Calculated properties

Task: estimate the rev-vdW-DF2 result for an ordered monolayer of the thiol C11H22S (R-SH → RS* + H*, R = undec-10-enyl, H* on a surface anion) on bare rutile SnO2(110) (4.66 molecules per nm², 2 per cell) (remark: this kind of calculation missed its lab check; sensitive to the slab's thickness; such tilts were far too large).
Answer: mean chain tilt from the substrate normal 29.5 deg

Task: estimate the rev-vdW-DF2 result for an ordered monolayer of the amine C4H11N (R-NH2 → RNH2*, R = butyl) on pristine (100) face of MgO (surface density 3.25 molecules per nm², 2 in each cell) (remark: this kind of calculation missed its lab check; such tilts were far too large).
Answer: mean chain tilt from the substrate normal 75.5 deg